Simulation summary

With DFT (r2SCAN), we obtain for an ordered alloy with Te substituting for 1 of 16 W atoms in W in Im-3m, #229 (W15Te cell in Pm-3m, no net charge, uniaxial-stress tension in [100], other stress components zero) a stored elastic energy at 15% elongation of 233.6 meV atom⁻¹, a stored elastic energy at 16.2% elongation of 261.5 meV atom⁻¹ and a stored elastic energy at 17.5% elongation of 288.4 meV atom⁻¹.